A Zn atom (neighbours O at 1.96, 1.96, 2.00 and 2.17 Å; nearest metal Zn at 2.77 Å) in gallium zinc oxide (amorphous, 1 Ga per 5 Zn) (defect-free, melt-quenched sample 7) was studied in r2SCAN ΔSCF (remark: not checked against measurements; a learned potential made the glass), where its ΔEB(Zn 2p) with respect to the pristine-film Zn average equals 0.06 eV. A complex of an interstitial H atom and O-site F (H_i–F_O) in alpha-SnO in P4/nmm (charge +2, atom: O with 1 H at 0.99 Å, 3 Sn at 2.26 to 2.39 Å and 1 F at 2.51 Å, 1.0 Å from the defect) was studied in PBEsol ΔSCF on r2SCAN geometries (remark: such values missed their lab check), where its O 1s core-level shift (CLS) referenced to the ideal bulk crystal equals 1.66 eV.